DFT results

At the DFT (r2SCAN) level, KBa2RuNb2O9 (P-3m1) shows a volume of 13.1 Å³ per atom.

According to r2SCAN+rVV10, NiHfAs2 (P4/nmm) has a volume of 15.8 Å³ per atom.

At the DFT (r2SCAN) level, Zr4BaSi2 (P4/mmm) shows a volume of 24.7 Å³ per atom.

At the DFT (r2SCAN) level, AlInSr2O5 (Pnma) shows a volume of 14.2 Å³ per atom.

According to DFT (r2SCAN), In7Si2 (Cmcm) has a volume of 25.2 Å³ per atom.

At the r2SCAN+rVV10 level, SbAs3Te6 (P21/m) shows a volume of 31.3 Å³ per atom.

According to r2SCAN+rVV10, As4Te4ICl3 (R3m) has a volume of 28.8 Å³ per atom.

At the r2SCAN+rVV10 level, LiY2ZrON3 (R3m) shows a volume of 13.3 Å³ per atom.

According to r2SCAN+rVV10, Sc2Te2S (R-3m) has a volume of 26.0 Å³ per atom.

At the DFT (r2SCAN) level, In2Ge (P-3m1) shows a volume of 25.1 Å³ per atom.

At the r2SCAN+rVV10 level, SnCu3BiS4 (Cm) shows a volume of 23.2 Å³ per atom.

According to DFT (r2SCAN), Mn7C (Cmcm) has a volume of 12.4 Å³ per atom.